Simulation summary

Crystal; Case; Theory; Effective coordination number of N; Mean bond length of N [Å]
rock salt GaN with Sr on 4.17% of the cation sites and Hf on 4.17% of the cation sites; stress-free, one quasi-random Ga44Sr2Hf2N48 cell; r²SCAN+rVV10; 5.7; 2.119
layered hexagonal (held flat) AlN with Ca on 8.33% of the cation sites and Hf on 8.33% of the cation sites; clamped to the wurtzite phase's (0001) plane at -3% biaxial strain, one quasi-random Al40Ca4Hf4N48 cell; r²SCAN+rVV10; 3.1; 1.806